{"compound": "bare amorphous HfO2", "system": "reaction Hf(NEtMe)4 → Hf(NEtMe)3* + NEtMe* (Hf(NEtMe)4 = tetrakis(ethylmethylamido)hafnium), 1.19 nm² cell, gas at 10 Pa", "method": "transition-state theory on r2SCAN+rVV10", "remark": "this method missed its lab check on sticking probabilities; crowded by its periodic images; one patch of a glass that a learned potential made", "lg(k_rev/s⁻¹), T = 250 °C": 1.2, "log10 of the reaction probability per surface collision at 250 °C": 0.0}